| crystal | symmetry | case | method | remark | result |
|---|---|---|---|---|---|
| Ti₃InAl₂ | P4/mmm, #123 | Nb substituting for Ti (Nb_Ti) (next to 8 Al and 4 Ti), 1 of 12 replaced | r2SCAN+SOC | - | energy of substitution 0.09 eV |
| Cs4O5At | I4 | neutral Cs vacancy, 30-atom cell, from the pure elements | HSE | doubtful: it includes the strain energy of another functional's geometry | defect formation energy 2.25 eV |
| BaMnPtO₆ | P312, #149 | (112̄0) slab, 7.7 Å thin film | GGA-PBEsol | doubtful | work function 5.67 eV |
| TaW2 | C2/m | (001) surface, 12.1 Å film | N12 | doubtful: it includes the strain energy of another functional's geometry | surface energy γ 3.73 J/m^2 |
| RbO₃ | P2₁/c, #14 | - | GGA-PBEsol | - | V/N 17.3 Å³ per atom |
| HfZrTa4 | F-43m | neutral Hf-on-Ta antisite, 24-atom cell, from the pure elements | HSE | doubtful: it includes the strain energy of another functional's geometry | defect formation energy 0.64 eV |
| CoPt₂Pd₂ | I4/mmm, #139 | (110) slab, 3.8 Å thin film | AM05 | - | electronic DOS in a window of about ±0.2 eV centered on the Fermi energy 1.612 states/eV per atom; spin polarization near the Fermi level -35.54 %; max. atomic spin moment ms 2.128 Bohr magnetons |
| Ge2SnF8 | C2/m | sheet, 3 layers | r2SCAN+rVV10+SOC | - | harmonic mean of the directional hole effective masses 2.233 mₑ |
| GaB₂P₃ | Cm, #8 | neutral B-site vacancy (V_B) (site 4 of 4), 24-atom cell, chemical potentials of the pure elements | HSE | doubtful: it includes the strain energy of another functional's geometry | defect formation energy 2.57 eV |
| In2GaP3 | Pmn21 | neutral Ga-on-P antisite (next to 4 In), 24-atom cell | DFT-LDA | - | theoretical E_gap (HOMO-LUMO) 0.000 eV |
| ScNbSi | I4/mmm | (100) surface, 5.7 Å film | r²SCAN | - | mean nearest-neighbour (NN) spacing 2.715 angstrom; slab thickness d between the centres of the outermost atoms 4.090 angstrom; minimum distance between any two atoms 2.668 angstrom |
| zinc-blende GaN | F-43m | Ag substituting for Ga, 1 in 16 | TASK | - | net spin magnetization integrated over the cell 2 Bohr magnetons; max. atomic spin moment ms 0.399 Bohr magnetons |